* Mg-Pd-Bi compound Mg4PdBi (space group C2/c, No. 15), point defect V_{Bi}^0, supercell size: 24 atoms: r²SCAN density of states within about 0.4 eV of the Fermi level 0.340 states/eV per atom
* NiZrP2 (nickel zirconium phosphide) (space group P4/nmm, No. 129), point defect S_{P} (8-fold site), site fraction 1/16: DFT-LDA density of states within about 0.4 eV of the Fermi level 0.496 states/eV per atom
* hexagonal Nb5Ge3, point defect V_{Nb}^0 (8-fold site), 32-atom host supercell, Ge-rich regime: MACE-MPA-0 (machine-learned potential) defect formation energy 0.51 eV
* GaAlSe3 (gallium aluminum selenide) (space group R3c, No. 161): SevenNet-0 (machine-learned potential) volume 21.8 Å³/atom
* Mg3Cd2HgS6 (magnesium cadmium mercury sulfide) (space group P3m1, No. 156), point defect Li_{Hg}, site fraction 1/4: r²SCAN lattice constant a 4.076 Å, lattice constant c 19.90 Å, mean distance from the doped site to its 4 nearest neighbours 2.425 Å, change in volume per atom -1.191 %
* La-Sc-Co-Pt compound La6Sc3CoPt5 (space group Cmmm, No. 65), closely spaced impurity pair: r²SCAN+SOC (remark: doubtful: it includes the strain energy of another functional's geometry) interaction energy of the pair (negative for attraction) 0.044 eV
* TaMoSe4 (tantalum molybdenum selenide) (space group Pm, No. 6), freestanding sheet, 1 monolayer: DFT-LDA (remark: doubtful) work function 5.89 eV
* Mn-Fe-Al compound MnFe2Al3, slab cut parallel to the (101) plane, slab thickness ca. 8 Å, Miller indices {310} referred to the underlying cubic lattice: GGA-PBEsol (remark: doubtful) net moment 0.74 μB/atom